Simulation summary

Calculations on O/Re(0001) with HSE06 (free layers: 2, layers: 4, vacuum ang: 18) (remark: may be unconverged) yield a work-function change Δφ at 1/4 monolayer of 0.029 eV.
Calculations on oxygen on Zr(0001) with the mean of r²SCAN and BEEF-vdW (remark: may be unconverged) yield a work-function change Δφ at 1/4 monolayer of -0.17 eV.
Calculations on oxygen on a monolayer of Rh on Ir on Ag(111) at +2% strain with the mean of r²SCAN and BEEF-vdW (remark: may be unconverged) yield a work-function change Δφ at 1/4 monolayer of 0.31 eV.
With the mean of r²SCAN and BEEF-vdW, we obtain for O adsorbed on monolayer Al on Rh(111) under +0.7% strain (remark: may be unconverged) a work-function change Δφ at 1/4 monolayer of 0.27 eV.
Calculations on O/Pt(111) with the mean of r²SCAN and BEEF-vdW (remark: may be unconverged) yield a work-function change Δφ at 1/4 monolayer of 0.12 eV.
Calculations on oxygen on the (0001) face of hafnium subjected to +3% strain with r²SCAN (remark: may be unconverged) yield a work-function change Δφ at 1/4 monolayer of -0.21 eV.
With the mean of r²SCAN and BEEF-vdW, we obtain for adsorbed oxygen on a single-layer Tc skin on Au(111) (remark: may be unconverged) a work-function change Δφ at 1/4 monolayer of -0.28 eV.
Calculations on oxygen chemisorbed on a one-atom-thick rhenium overlayer on iridium on the (111) face of palladium at -4.9 percent strain with r²SCAN (remark: may be unconverged) yield a work-function change Δφ at 1/4 monolayer of 0.01 eV.
With r²SCAN, we obtain for oxygen on a monolayer of Re on Cu on Pd(111) at -2% strain (remark: may be unconverged) a work-function change Δφ at 1/4 monolayer of -0.14 eV.